{"formula": "Al₆NP₅", "sg": "Pmm2", "xc": "GW (G0W0 from r2SCAN)", "calculated smallest direct gap [eV]": 1.482}